DFT (PBE) predicts that C11b Ti₂Pd has a density of electronic states g(E) within roughly 0.2 eV on either side of the Fermi level of 0.657 states/eV per atom, an average Fermi velocity of 3.960 10⁵ m/s, a Drude plasma energy ħω_p averaged over directions of 4.385 eV, a basal-plane Drude plasma energy ħω_p of 4.598 eV, a ħω_p,c of 3.926 eV and a ρ0λ averaged over transport directions of 11.39 10⁻¹⁶ Ω m².

rev-vdW-DF2 gives GaBNP (P3m1, no. 156) (under 0.5 GPa pressure) a density of electronic states g(E) within roughly 0.2 eV on either side of the Fermi level of 0.151 states/eV per atom and an average Fermi velocity of 11.97 10⁵ m/s.